DFT results

1. MgCdSe2 [I-42d, No. 122]: r2SCAN+rVV10 magnetic moment 0.00 μ_B/atom
2. ThHf2O6 [C2/c, No. 15]: HSE magnetic moment 0.00 μ_B/atom
3. TiCd3 [P-6m2]: r2SCAN+rVV10 magnetic moment 0.35 μ_B/atom
4. Mg5Zr2Rh3 [P4/mmm, No. 123]: r²SCAN magnetic moment 0.00 μ_B/atom
5. MgIr2O6 [P321, No. 150]: r²SCAN magnetic moment 0.00 μ_B/atom
6. Zn2InTaN4 [I-42m, No. 121]: r2SCAN+rVV10 magnetic moment 0.00 μ_B/atom
7. Ag11V12O36 [Cm, No. 8]: r²SCAN magnetic moment 0.02 μ_B/atom
8. Li10Lu10O19 [C2, No. 5]: r²SCAN magnetic moment 0.00 μ_B/atom
9. Pt3Pb3Bi4 [P4/m, No. 83]: r²SCAN magnetic moment 0.00 μ_B/atom
10. T′-Nd2CuO4: r²SCAN (remark: 4f moments left out) magnetic moment 0.00 μ_B/atom
11. CuInSiS4 [I-4]: r2SCAN+rVV10 magnetic moment 0.00 μ_B/atom
12. Mg2Hf2HgB7 [P-3m1, No. 164]: r²SCAN magnetic moment 0.00 μ_B/atom
13. Ni12In4N3 [Im-3m, No. 229]: r²SCAN magnetic moment 0.00 μ_B/atom
14. Y3ZnPO3F2 [P4/nmm, No. 129]: r²SCAN magnetic moment 0.00 μ_B/atom
15. Ni3Si5P [Imm2, No. 44]: r²SCAN magnetic moment 0.00 μ_B/atom
16. CsSc4FeOsTe2 [Cmmm]: r²SCAN (remark: the magnetic order is undecided) magnetic moment 0.00 μ_B/atom
17. Ca2CoFeO5 [Ima2, No. 46]: r²SCAN magnetic moment 0.00 μ_B/atom
18. CsSc3HfGeN3 [Cmcm, No. 63]: GGA-PBEsol magnetic moment 0.00 μ_B/atom
19. NbCuAg [P4/nmm, No. 129]: r²SCAN magnetic moment 0.00 μ_B/atom
20. antiperovskite Ti3TlC: r²SCAN magnetic moment 0.00 μ_B/atom
21. ScZr3C4 [Pm-3m, No. 221]: r²SCAN magnetic moment 0.00 μ_B/atom
22. AuIn [Fm-3m]: r²SCAN magnetic moment 0.00 μ_B/atom
23. BaCuScSe3 [Cmcm, No. 63]: r²SCAN magnetic moment 0.00 μ_B/atom
24. ScTe2 [Pa-3, No. 205]: r2SCAN+rVV10 (remark: the magnetic order is undecided) magnetic moment 0.17 μ_B/atom
25. Ni4GeB [Pnma, No. 62]: r²SCAN magnetic moment 0.00 μ_B/atom
26. LiF [Pnma]: r²SCAN magnetic moment 0.00 μ_B/atom
27. La3Bi5Sc7IrO24 [P1, No. 1]: r²SCAN magnetic moment 0.00 μ_B/atom
28. Ta17Sb3Se4 [Cmm2, No. 35]: r²SCAN magnetic moment 0.00 μ_B/atom
29. BiMnO(PO4) [P21/c]: r2SCAN+U magnetic moment 0.00 μ_B/atom
30. FrAl2SbTe2 [P-4m2, No. 115]: r2SCAN+D4 magnetic moment 0.00 μ_B/atom
31. Pd6In2B [P63mc, No. 186]: GGA-PBEsol magnetic moment 0.00 μ_B/atom
32. Pa2CuAu3 [Fmmm]: r²SCAN (remark: the magnetic order is undecided) magnetic moment 0.00 μ_B/atom